CaAl2Se4 (space group Cccm) by BLYP -> volume 27.7 Å³ per atom